{"compound": "silicon-I", "system": "Au_Si-Ga_Si complex, spin magnetic moments of 2 and 1 μB in charge states 0 and -1, respectively", "method": "DFT-r2SCAN", "remark": "the spin is unsure", "configuration coordinate displacement ΔQ for the 0/-1 transition [amu^½ Å]": 2.18, "peak atomic displacement for the 0/-1 charge-state pair [Å]": 0.11}
{"compound": "α-Al2O3", "space_group": "R-3c", "system": "vacancy of O next to a vacancy of O, net spin 1 μB at charge -1 and 0 μB at charge -2", "method": "DFT-r2SCAN", "configuration coordinate displacement ΔQ for the -1/-2 transition [amu^½ Å]": 2.12, "peak atomic displacement for the -1/-2 charge-state pair [Å]": 0.25}
{"compound": "beta-gallium oxide", "space_group": "C2/m", "system": "Na_Ga, Ga sublattice position coordinated by 6 O atoms, mean separation 2.00 Å, total spin magnetization 2 μB (charge state +2), 1 μB (charge state +1)", "method": "HISS", "configuration coordinate displacement ΔQ for the +2/+1 transition [amu^½ Å]": 2.50, "peak atomic displacement for the +2/+1 charge-state pair [Å]": 0.17}
{"compound": "quartz (silica)", "space_group": "P3_221", "system": "Mg_Si-P_Si complex, spin magnetic moments of 1 and 0 μB in charge states +2 and +1, respectively", "method": "DFT-r2SCAN", "remark": "it has rearranged away from the named sites; the spin is unsure; one charge would lose its carrier to a band", "configuration coordinate displacement ΔQ for the +2/+1 transition [amu^½ Å]": 3.17, "peak atomic displacement for the +2/+1 charge-state pair [Å]": 0.40}
{"compound": "monoclinic hafnium oxide", "system": "Si_Hf-W_Hf complex, spin state with total moment 2 μB for defect charge 0 and 1 μB for defect charge -1, metastable form of the defect at charge -1", "method": "DD-r²SCAN", "configuration coordinate displacement ΔQ for the 0/-1 transition [amu^½ Å]": 3.61, "peak atomic displacement for the 0/-1 charge-state pair [Å]": 0.19}
{"compound": "beta-silicon nitride", "system": "P_Si-O_i complex, spin state with total moment 1 μB for defect charge -2 and 0 μB for defect charge -3, metastable form of the defect at charge -3", "method": "DD-r²SCAN", "remark": "one charge is never the lowest (negative U)", "configuration coordinate displacement ΔQ for the -2/-3 transition [amu^½ Å]": 8.24, "peak atomic displacement for the -2/-3 charge-state pair [Å]": 1.09}